According to DFT (LDA), orthorhombic C3 Hf1 Ta2 [#71] has a calculated E_g of 0.00 eV. According to DFT-r2SCAN, tetragonal Ba1 Ca1 Mn2 O6 [#123] (remark: not the ground state) has a calculated E_g of 0.00 eV. At the WC level, a nanosheet of Mo1 S4 Ta1 (biaxial strain ε_∥ = +0.8%) shows a calculated E_g of 0.00 eV. According to PBE0@PBE, HfSnCl8 [P2] (-4.5% uniaxial strain along [100]) has a calculated E_g of 4.62 eV.